DFT results

With r²SCAN+rVV10, we obtain for monoclinic ThNaCsTe3 (space group P2_1/m, no. 11) an avg. Bader vol. (Cs) of 41.9 Å³, an avg. Bader vol. (Na) of 10.2 Å³, an avg. Bader vol. (Th) of 24.6 Å³ and an avg. Bader vol. (Te) of 54.2 Å³.

Calculations on TaMn2Al5 (space group I4/mmm) with DFT-r2SCAN yield an avg. Bader vol. (Ta) of 23.8 Å³, an avg. Bader vol. (Mn) of 16.0 Å³ and an avg. Bader vol. (Al) of 12.0 Å³.

With DFT-r2SCAN, we obtain for tetragonal InScLa (space group P4/nmm, no. 129) an avg. Bader vol. (La) of 29.6 Å³, an avg. Bader vol. (Sc) of 15.4 Å³ and an avg. Bader vol. (In) of 45.4 Å³.

With DFT-r2SCAN, we obtain for monoclinic AlGa2 (space group C2/m, no. 12) an avg. Bader vol. (Ga) of 18.9 Å³ and an avg. Bader vol. (Al) of 13.4 Å³.

With DFT-r2SCAN, we obtain for hexagonal Ga4LaNa (space group P-6m2, no. 187) an avg. Bader vol. (Na) of 8.5 Å³, an avg. Bader vol. (La) of 23.4 Å³ and an avg. Bader vol. (Ga) of 23.8 Å³.

Calculations on trigonal PtTlIO6 (space group P312, no. 149) with DFT-r2SCAN yield an avg. Bader vol. (Tl) of 31.8 Å³, an avg. Bader vol. (Pt) of 12.9 Å³, an avg. Bader vol. (I) of 9.2 Å³ and an avg. Bader vol. (O) of 14.7 Å³.

With DFT-r2SCAN, we obtain for monoclinic Al2ZnMg2 (space group C2/c, no. 15) an avg. Bader vol. (Mg) of 12.3 Å³, an avg. Bader vol. (Zn) of 25.8 Å³ and an avg. Bader vol. (Al) of 23.1 Å³.

With DFT-r2SCAN, we obtain for orthorhombic Ir3Mn2Ti (space group Cmmm, no. 65) an avg. Bader vol. (Ti) of 8.4 Å³, an avg. Bader vol. (Mn) of 9.7 Å³ and an avg. Bader vol. (Ir) of 19.5 Å³.

With r²SCAN+rVV10, we obtain for monoclinic NbTaSe4 (space group C2/m, no. 12) an avg. Bader vol. (Ta) of 13.5 Å³, an avg. Bader vol. (Nb) of 13.4 Å³ and an avg. Bader vol. (Se) of 26.4 Å³.

With DFT-r2SCAN, we obtain for monoclinic Na2S3 (sodium trisulfide) (space group C2/c, no. 15) an avg. Bader vol. (Na) of 9.7 Å³ and an avg. Bader vol. (S) of 29.7 Å³.

Calculations on monoclinic NaPdS2O8 (space group C2/m, no. 12) with DFT-r2SCAN yield an avg. Bader vol. (Na) of 9.0 Å³, an avg. Bader vol. (Pd) of 12.4 Å³, an avg. Bader vol. (S) of 3.7 Å³ and an avg. Bader vol. (O) of 15.1 Å³.

With DFT-r2SCAN, we obtain for tetragonal InAu2Ba2 (space group P4/mbm, no. 127) an avg. Bader vol. (Ba) of 27.4 Å³, an avg. Bader vol. (Au) of 32.7 Å³ and an avg. Bader vol. (In) of 37.4 Å³.